* gas-phase silylation reaction InF₃ + Si₂H₆ → In(SiH₃)F₂ + SiH₃F: CCSD(T)//ωB97X-D3(BJ) (remark: not checked against measurements) enthalpy of reaction at 298 K -147.3 kJ mol⁻¹
* gas-phase reaction Sc(OEt)3 → Sc(OH)(OEt)2 + C2H4: ωB97M-V//PBE0-D3(BJ) (remark: not checked against measurements) reaction enthalpy at 298 K 58.7 kJ mol⁻¹, ΔG (298 K, 1 bar) 11 kJ mol⁻¹, ΔG (500 K, 1 bar) -24 kJ mol⁻¹, ΔG (700 K, 1 bar) -60 kJ mol⁻¹